DFT results

HSE predicts that MnCoS2 (space group P-4m2) has a density of states within about 0.2 eV of the Fermi level of 0.180 states/eV per atom and a mean Fermi velocity of 5.837 10⁵ m/s.

r2SCAN+SOC predicts that orthorhombic ScHfAu₄Si₂ (space group Amm2) (-2.4% biaxial strain in the (001) plane) has a density of states within about 0.2 eV of the Fermi level of 0.253 states/eV per atom.